Simulation summary

* rutile TiO2, C2/c phase, (111) film under 25% of the coherent epitaxial strain for MoO2: PBEsol (remark: not checked against measurements) min. optical phonon freq. at Γ (24 atoms/cell, no NAC) 34 1/cm, maximum optical phonon frequency at Γ (24-atom cell, LO–TO splitting neglected) 787 1/cm